According to transition-state theory with Eckart tunneling on ωB97M-V//ωB97X-D3(BJ), the gas-phase abstraction Rh(EtCp)(CO)2 + O → Rh(cyclo[C(CHCH3)CHCHCHCH])(CO)2 + OH (remark: not checked against measurements; overstated, as the saddle lies below the reactants) has a log10 of the reaction probability per collision (100 °C, high-pressure limit) of 0.0, a log10 of the reaction probability per collision (200 °C, high-pressure limit) of -0.1, a log10 of the reaction probability per collision (300 °C, high-pressure limit) of -0.4 and a log10 of the reaction probability per collision (400 °C, high-pressure limit) of -0.7.
At the transition-state theory with Eckart tunneling on ωB97M-V//ωB97X-D3(BJ) level, the protonolysis reaction RhCl(CO)₂ + CH₃C(O)OH → Rh(CH₃C(O)O)(CO)₂ + HCl in the gas phase (remark: this method missed its lab check on rates; overstated, as the saddle lies below the reactants) shows a log10 of the reaction probability per collision (100 °C, high-pressure limit) of -2.6, a log10 of the reaction probability per collision (200 °C, high-pressure limit) of -3.3, a log10 of the reaction probability per collision (300 °C, high-pressure limit) of -3.8 and a log10 of the reaction probability per collision (400 °C, high-pressure limit) of -4.1.
At the transition-state theory with Eckart tunneling on ωB97M-V//ωB97X-D3(BJ) level, the gas-phase reaction RhCl₃ + HBr → RhBrCl₂ + HCl (remark: this method missed its lab check on rates; a ground state's spin is unsure; overstated, as the saddle lies below the reactants) shows a log10 of the reaction probability per collision (100 °C, high-pressure limit) of -1.0, a log10 of the reaction probability per collision (200 °C, high-pressure limit) of -1.5, a log10 of the reaction probability per collision (300 °C, high-pressure limit) of -1.9 and a log10 of the reaction probability per collision (400 °C, high-pressure limit) of -2.1.
At the transition-state theory with Eckart tunneling on ωB97M-V//ωB97X-D3(BJ) level, the gas-phase protolysis SiBr2(OCH3)2 + CH3OH → SiBr(OCH3)3 + HBr (remark: this method missed its lab check on rates) shows a log10 of the reaction probability per collision (100 °C, high-pressure limit) of -12.1, a log10 of the reaction probability per collision (200 °C, high-pressure limit) of -10.8, a log10 of the reaction probability per collision (300 °C, high-pressure limit) of -9.9 and a log10 of the reaction probability per collision (400 °C, high-pressure limit) of -9.2.
According to transition-state theory with Eckart tunneling on ωB97M-V//ωB97X-D3(BJ), the gas-phase reaction ZrCl₂I₂ + HI → ZrClI₃ + HCl (remark: this method missed its lab check on rates) has a log10 of the reaction probability per collision (100 °C, high-pressure limit) of -10.3, a log10 of the reaction probability per collision (200 °C, high-pressure limit) of -8.9, a log10 of the reaction probability per collision (300 °C, high-pressure limit) of -8.1 and a log10 of the reaction probability per collision (400 °C, high-pressure limit) of -7.4.
According to transition-state theory with Eckart tunneling on ωB97M-V//ωB97X-D3(BJ), the gas-phase protolysis Al(C2H5)2(OH) + H2O → Al(C2H5)(OH)2 + C2H6 (remark: this method missed its lab check on rates; overstated, as the saddle lies below the reactants) has a log10 of the reaction probability per collision (100 °C, high-pressure limit) of -3.6, a log10 of the reaction probability per collision (200 °C, high-pressure limit) of -3.8, a log10 of the reaction probability per collision (300 °C, high-pressure limit) of -3.9 and a log10 of the reaction probability per collision (400 °C, high-pressure limit) of -4.0.
At the transition-state theory with Eckart tunneling on ωB97M-V//ωB97X-D3(BJ) level, the gas-phase protolysis Ir(CH2CHCHCH2)Cp + HI → Ir(CH2CHCHCH2)I + CpH (remark: this method missed its lab check on rates) shows a log10 of the reaction probability per collision (100 °C, high-pressure limit) of -18.6, a log10 of the reaction probability per collision (200 °C, high-pressure limit) of -15.5, a log10 of the reaction probability per collision (300 °C, high-pressure limit) of -13.5 and a log10 of the reaction probability per collision (400 °C, high-pressure limit) of -12.1.
At the transition-state theory with Eckart tunneling on ωB97M-V//ωB97X-D3(BJ) level, the gas-phase reaction SiF₄ + CH₃CH(CH₃)OH → SiF₃OCH(CH₃)₂ + HF (remark: this method missed its lab check on rates) shows a log10 of the reaction probability per collision (100 °C, high-pressure limit) of -14.6, a log10 of the reaction probability per collision (200 °C, high-pressure limit) of -12.7, a log10 of the reaction probability per collision (300 °C, high-pressure limit) of -11.4 and a log10 of the reaction probability per collision (400 °C, high-pressure limit) of -10.5.
At the transition-state theory with Eckart tunneling on ωB97M-V//ωB97X-D3(BJ) level, the gas-phase abstraction BCl3 + GeH3 → BCl2 + GeH3Cl shows a log10 of the reaction probability per collision (100 °C, high-pressure limit) of -18.2, a log10 of the reaction probability per collision (200 °C, high-pressure limit) of -15.2, a log10 of the reaction probability per collision (300 °C, high-pressure limit) of -13.2 and a log10 of the reaction probability per collision (400 °C, high-pressure limit) of -11.8.
At the transition-state theory with Eckart tunneling on ωB97M-V//ωB97X-D3(BJ) level, the gas-phase protolysis MoO2F2 + HN(CH3)2 → MoO2(N(CH3)2)F + HF (remark: this method missed its lab check on rates) shows a log10 of the reaction probability per collision (100 °C, high-pressure limit) of -9.1, a log10 of the reaction probability per collision (200 °C, high-pressure limit) of -8.3, a log10 of the reaction probability per collision (300 °C, high-pressure limit) of -7.8 and a log10 of the reaction probability per collision (400 °C, high-pressure limit) of -7.4.
At the transition-state theory with Eckart tunneling on ωB97M-V//ωB97X-D3(BJ) level, the gas-phase protolysis Ru(CH3)Cp(CO)2 + HCOOH → Ru(HCOO)Cp(CO)2 + CH4 (remark: this method missed its lab check on rates; one step's saddle wasn't found in DFT) shows a log10 of the reaction probability per collision (100 °C, high-pressure limit) of -19.8, a log10 of the reaction probability per collision (200 °C, high-pressure limit) of -16.8, a log10 of the reaction probability per collision (300 °C, high-pressure limit) of -14.7 and a log10 of the reaction probability per collision (400 °C, high-pressure limit) of -13.3.
According to transition-state theory with Eckart tunneling on ωB97M-V//ωB97X-D3(BJ), the gas-phase protolysis NbI5 + (CH3)2NNH2 → Nb(CH3N(CH3)NH)I4 + HI (remark: this method missed its lab check on rates; part of the path wasn't followed, so the barrier may be higher; overstated, as the saddle lies below the reactants) has a log10 of the reaction probability per collision (100 °C, high-pressure limit) of -5.9, a log10 of the reaction probability per collision (200 °C, high-pressure limit) of -6.1, a log10 of the reaction probability per collision (300 °C, high-pressure limit) of -6.3 and a log10 of the reaction probability per collision (400 °C, high-pressure limit) of -6.3.